With r2SCAN on r2SCAN+rVV10 geometries, we obtain for a free-standing (001) film of 6 cation layers cut from monoclinic (P21/c) HfO2 (with 2 × (O replaced by NH) on each face per 26 Å² cell) (remark: not checked against measurements) a surface energy (mean of both faces, relative to the crystal and free NH3 and H2O at 0 K) of 3.05 J/m2, an energy relative to the bulk monoclinic (P21/c) phase and free NH3 and H2O at 0 K of 837.6 meV per cation and an energy change from the bare film (per O replaced by NH, taking up NH3 and giving off H2O, negative if favorable) of 1.059 eV.